When hexagonal Ti4AlPN2 in P-6m2 is calculated with PBEsol, the density ρ is 4.65 g/cc and the electronic density of states at the Fermi level N(EF) is 0.32 per eV per atom.
When orthorhombic TlScO2 in Pmmn is calculated with r²SCAN, the calculated smallest valence-to-conduction band separation at the same k-point is 0.84 eV.
We ran r²SCAN on hexagonal La5Ge3 in P6_3/mcm and found that its formation energy per atom is -0.81 eV/atom.
We ran r²SCAN on tetragonal CsSnI3 in P4/mbm and found that its magnetic moment is 0.00 μB/atom.
When Mg2Pt2Sn in P3m1 is calculated with r²SCAN, the density ρ is 9.88 g/cc, the ΔE vs. competing phases is 23 meV/atom, the atomization energy per atom is 4.39 eV/atom and the electronic density of states at the Fermi level N(EF) is 0.41 per eV per atom.
We ran HSE06 on trigonal RbInP2S6 in P312 and found that its formation energy per atom is -0.66 eV/atom.
When LaPtCd in P-62m is calculated with r²SCAN (remark: metallic, and in good metals electrons carry most of the heat), the Debye sound velocity is 1.85 km/s, the max. P-wave velocity VP over all directions is 3.57 km/s, the minimum sound velocity over all directions is 1.49 km/s, the polycrystalline specific acoustic impedance ρv_L is 36.2 MRayl and the κ_min (Cahill, 300 K) is 0.44 W/(m K).
We ran HSE06 on glaserite-type Tl2MoO4 and found that its calculated smallest valence-to-conduction band separation at the same k-point is 4.05 eV.
When tetragonal LiI3 in P4_2/m is calculated with r²SCAN with spin-orbit coupling, the spin splitting at the top of the valence band with the r2SCAN meta-GGA is 0.000 meV, the r2SCAN-calculated Rashba SOC parameter α of the VB edge is 0.00 eV Å, the r²SCAN spin-splitting energy ΔE at the CBM is 0.000 meV, the CBM Rashba splitting parameter calculated with r²SCAN is 0.00 eV Å and the valley splitting Δv of the valence band edge at the r²SCAN level is 0.000 meV.
When ferroelectric Sn2P2S6 is calculated with r²SCAN, the static εr is 23.8. Experimentally, it has a static permittivity of 230 (ferroelectric, single crystal, along x-axis, 298 K, eps11, at 1 kHz, nominally pure yellow crystal).
When cubic CuHf2S4 in Fd-3m is calculated with r²SCAN, the calculated Eg is 0.00 eV.
We ran r²SCAN on hexagonal Ta5N6 in P6_3/mcm and found that its density ρ is 13.53 g/cc, its ΔE vs. competing phases is 18 meV/atom, its atomization energy per atom is 7.54 eV/atom and its electronic density of states at the Fermi level N(EF) is 0.354 per eV per atom.
We ran a fit to the RPA's screening (on r²SCAN's bands) on orthorhombic BaNH in Pnma and found that its inverse screening length μ is 1.27 Å⁻¹.
When rhombohedral BiInSe2S in R3m is calculated with r²SCAN+rVV10, the atomic volume is 26.1 Å^3/atom.
When monoclinic ordered InSe0.5S0.5 in C2/c is calculated with r²SCAN+rVV10, the density ρ is 5.88 g/cc and the atomization energy per atom is 3.42 eV/atom.
We ran a learned potential, at 300 K with vibrations, on a structure that the potential relaxed and DFT didn't on tetragonal SrRuPH in P4/nmm and found that its V(300 K) from an ML potential including phonons is 17.08 Å^3/atom.